First-principles data

| Compound | Case | Theory | Remark | Energy of the transition state less that on the clean surface, both relative to the gas [eV] |
|---|---|---|---|---|
| the reaction Ir(acac)3* → Ir(acac)2* + acac* on Ir(111) precovered with 3.1 C2H5 per nm² | 1.61 nm² cell, acac: acetylacetonate | rev-vdW-DF2 | this method missed its lab check on clean surfaces' barriers; the clean surface was searched harder than the layer; DFT didn't follow the whole path; the clean surface's value is doubtful | 1.03 |
| dissociation of adsorbed CH₃CH(CH₃)OH into adsorbed CH₃CH(CH₂)OH and H on CH₂CHCH₂-precovered Rh(111) (3.0 CH₂CHCH₂ per nm²) | slab area 1.01 × 10⁻¹⁴ cm² per cell | rev-vdW-DF2 | this method missed its lab check on clean surfaces' barriers; it binds differently on the clean surface | 0.34 |
| the reaction NiCp(NO)* → Ni(cyclo[CCHCHCHCH])(NO)* + H* on Ni-terminated δ-Ni2Si(100) (axes b < a < c) precovered with 15.3 Si per nm² | 1.05 nm² cell | rev-vdW-DF2 | this method missed its lab check on clean surfaces' barriers; a lower path, on which other bonds change too, may exist; it binds differently on the clean surface | 1.64 |
| dissociation of adsorbed MoOCl₄ into adsorbed MoOCl₃ and Cl on I-covered, Si-terminated tetragonal MoSi₂(112) (5.6 I nm⁻²) | slab area 1.24 × 10⁻¹⁴ cm² per cell | RPBE//rev-vdW-DF2 | the surface itself rearranges; the layer rearranges into a higher form than its reference, and a lower one may exist; the search may have missed a lower arrangement of the layer; it binds differently on the clean surface | 2.32 |
| decomposition of SiH₃CH₃* to SiH₂CH₃* + H* over silicon-terminated CoSi₂(111) with preadsorbed cobalt (5.4 atoms/nm²) | slab area 1.12 × 10⁻¹⁴ cm² per cell | optB88-vdW//rev-vdW-DF2 | the same calculation in rev-vdW-DF2 missed its lab check on clean surfaces' barriers; the saddle has no imaginary mode on a rigid slab; it binds differently on the clean surface | -1.90 |
| reaction AlH3(N(CH3)3)* → AlH3* + N(CH3)3* on Al/Ni-terminated NiAl(110) precovered with 2.4 dmap per nm² | 1.64 nm² cell, dmap: 1-dimethylamino-2-propoxide | optB88-vdW//rev-vdW-DF2 | the same calculation in rev-vdW-DF2 missed its lab check on clean surfaces' barriers; the layer has a lower arrangement that the search missed; the barrier may be far too high, as the path may not begin at the reactant's lowest pose; the clean surface's cell may differ in width; the clean surface's value is doubtful | 0.21 |
| elementary step SiH₂I₂* → SiH₂I* + I* on the Cl-precovered (8.9 per nm²) Si-terminated IrSi(011) surface, axes b < a < c | slab area 1.57 × 10⁻¹⁴ cm² per cell | RPBE//rev-vdW-DF2 | DFT didn't follow the whole path; it binds differently on the clean surface; the clean surface's value is doubtful | 2.06 |
| the reaction SiH3N(CH3)2* → SiH2N(CH3)2* + H* on Ni/Si-terminated NiSi(111) precovered with 6.9 Cl per nm² | 1.16 nm² cell | r2SCAN+rVV10//rev-vdW-DF2 | the same calculation in rev-vdW-DF2 missed its lab check on clean surfaces' barriers; the surface itself rearranges; the layer rearranges into a higher form than its reference, and a lower one may exist; the clean surface's value is doubtful; it binds differently on the clean surface | 1.21 |
| reaction MoH2Cp2* → MoH2(Cp)* + (Cp)* on Mo(110) precovered with 1.1 (Cp) per nm² | slab area 1.75 × 10⁻¹⁴ cm² per cell | r2SCAN+rVV10//rev-vdW-DF2 | the same calculation in rev-vdW-DF2 missed its lab check on clean surfaces' barriers; the clean surface was searched harder than the layer | 0.23 |
| reaction SiH₃Cl* → SiH₃* + Cl* on Si-terminated PtSi(011) (axes b < a < c) precovered with 15.8 Si per nm² | slab area 1.58 × 10⁻¹⁴ cm² per cell | rev-vdW-DF2 | this method missed its lab check on clean surfaces' barriers; the search may have missed a lower arrangement of the layer; it binds differently on the clean surface | -0.04 |
| the reaction SiH3CH3* → SiH2CH3* + H* on Co/Si-terminated CoSi(100) precovered with 0.6 iPr-dad per nm² | 1.56 nm² cell, iPr-dad: 1,4-diisopropyl-1,4-diazabutadiene | r2SCAN+rVV10//rev-vdW-DF2 | the same calculation in rev-vdW-DF2 missed its lab check on clean surfaces' barriers; the slab's lower magnetic state isn't used; the clean surface's value is doubtful; the clean surface's cell may differ in width | 0.05 |
| the reaction Si3H8* + I* → SiH3SiH2SiH2* + HI* on Si-terminated TaSi2(10-12) precovered with 6.5 I per nm² | 1.53 nm² cell | rev-vdW-DF2 | this method missed its lab check on clean surfaces' barriers; the barrier may be too high, as the path starts above the reactants' lowest state; the surface itself rearranges; the layer rearranges into a higher form than its reference, and a lower one may exist; the search may have missed a lower arrangement of the layer; a lower path, on which other bonds change too, may exist; it binds differently on the clean surface; the clean surface's value is doubtful | 3.34 |